Calculated properties

| formula | space group | method | remark | highest optical phonon frequency at Γ [cm^-1] |
|---|---|---|---|---|
| Cs$_{2}$MoOCl$_{5}$ | No. 107 | MACE-MPA-0 (machine-learned potential) | without LO-TO splitting | 885 |
| ordered Sr$_{0.5}$Ca$_{0.5}$AuGa | No. 164 | PET-OMAD-S (machine-learned potential) | without LO-TO splitting | 205 |